Computed values

According to SevenNet-l3i5 (machine-learned potential), tetragonal Cd4YAsO4 (P4/mmm) (remark: without LO-TO splitting) has a highest optical phonon frequency at Γ of 422 cm-1.
At the PET-OMAD-S (machine-learned potential) level, monoclinic SnCu2Ag (Pm) (remark: without LO-TO splitting) shows a highest optical phonon frequency at Γ of 200 cm-1.